First-principles data

[HSE12] MgPt5 in P4/mmm: average volume per atom = 15 Å³/atom
[GGA-PBEsol] MnMg3Se4 in P-42m: m_e* = 0.47 m_e